compound & symmetry & case & method & remark & result \\
\hline
wurtzite AlN & P63mc & Zr on Al's site next to a vacancy of Al, charge 0, spin 1, about Cs symmetry, nucleus: N with 4 Al at 1.89 to 1.90 Å, 2.89 Å from the atom with the most spin, mean of 2 alike & r²SCAN on HSE06 geometries & - & C$_Q$(¹⁴N) -0.05 MHz; net unpaired spin inside the atomic Voronoi polyhedron 0.042 electrons \\
alpha-gallium nitride & - & Cd$_{\mathrm{Ga}}$-S$_{\mathrm{N}}$ pair, charge +1, spin 1/2, about C1 symmetry, nucleus: N with 3 Ga at 1.90 to 1.92 Å and 1 Cd at 2.10 Å, 3.63 Å from the atom with the most spin & r²SCAN on HSE06 geometries & - & C$_Q$(¹⁴N) -0.94 MHz; net unpaired spin inside the atomic Voronoi polyhedron 0.078 electrons \\
beta-Si3N4 & P63/m & C on Si's site next to Ge on Si's site, charge +1, spin 1/2, about C1 symmetry, nucleus: N with 2 Si at 1.73 to 1.74 Å and 1 Ge at 1.82 Å, 2.74 Å from the atom with the most spin & r²SCAN on HSE06 geometries & - & C$_Q$(¹⁴N) -2.18 MHz; net unpaired spin inside the atomic Voronoi polyhedron 0.091 electrons \\
zinc blende boron nitride & - & Si$_{\mathrm{B}}$, charge 0, spin 1/2, about C3v symmetry, nucleus: N with 4 B at 1.55 to 1.57 Å, 3.94 Å from the atom with the most spin, mean of 3 alike & r²SCAN on HSE06 geometries & this charge is never the stable one; the cell is far too small for this state & C$_Q$(¹⁴N) -0.16 MHz; net unpaired spin inside the atomic Voronoi polyhedron 0.005 electrons \\
cubic Y2O3 & Ia-3 & Ge on Y's site next to N on O's site, charge +1, spin 1/2, on the Y site with 6 O at a mean 2.28 Å, about C1 symmetry, nucleus: N with 1 Ge at 1.86 Å and 3 Y at 2.54 to 2.64 Å, part of the defect and with the most spin & HSE06 hybrid DFT & the sign means little, as η is near 1 & C$_Q$(¹⁴N) -4.93 MHz; nuclear quadrupole coupling asymmetry η 0.96 \\
rock salt magnesium oxide & - & N$_{\mathrm{O}}$-V$_{\mathrm{Mg}}$ pair, charge 0, spin 1/2, about Cs symmetry, nucleus: N with 1 O at 1.42 Å and 3 Mg at 2.10 to 2.21 Å, part of the defect and with the most spin & r²SCAN on HSE06 geometries & this charge is never the stable one & C$_Q$(¹⁴N) -8.20 MHz; net unpaired spin inside the atomic Voronoi polyhedron 0.686 electrons \\
diamond-cubic germanium & - & Al$_{\mathrm{Ge}}$-N$_{\mathrm{Ge}}$ pair, at the measured lattice, charge -1, spin 1/2, about Cs symmetry, nucleus: N with 1 Al at 1.90 Å and 2 Ge at 1.94 to 1.95 Å, part of the defect, 2.87 Å from the atom with the most spin & HSE06 hybrid DFT & this charge is never the stable one; the sign means little, as η is near 1 & C$_Q$(¹⁴N) -2.71 MHz; nuclear quadrupole coupling asymmetry η 0.97 \\
HZO & Pc & Al$_{\mathrm{Hf}}$-N$_{\mathrm{O}}$ pair, polar orthorhombic phase, Hf and Zr in alternate (001) planes, charge +1, spin 1/2, on the O site with 2 Hf and 1 Zr at a mean 2.11 Å, about C1 symmetry, nucleus: N with 1 O at 1.40 Å, 1 Al at 1.93 Å and 1 Zr at 2.36 Å, part of the defect and with the most spin & r²SCAN on HSE06 geometries & - & C$_Q$(¹⁴N) -6.72 MHz; net unpaired spin inside the atomic Voronoi polyhedron 0.800 electrons \\